{"formula": "H interstitial defect near the Al2O3–Al0.25Ga0.75N(0001) interface", "case": "in a-Al2O3, 4.6 Å from interface 2 with the N face (000-1) of Al0.25Ga0.75N, relaxed with 1 O bond(s) at charge +1 and 2 Al bond(s) at charge -1", "xc": "HSE06 hybrid DFT", "remark": "one site in one model; this method missed its lab check", "Fermi contact coupling of 1H at the atom carrying the most spin, charge state 0 [MHz]": 1234.7}